Calculated properties

[SevenNet-l3i5 (machine-learned potential)] Sr2TiO3F2 in P4/nmm (remark: without LO-TO splitting): highest zone-center phonon = 855 cm⁻¹
[DFT-PBEsol] Hg₃Te₄Zn in I4̄2m, (100) slab, d_slab = 6.4 Å (remark: doubtful: the cells may differ in a second way, such as a distortion that only some of them made, so their differences needn't come from the stated change): theoretical band gap = 1.12 eV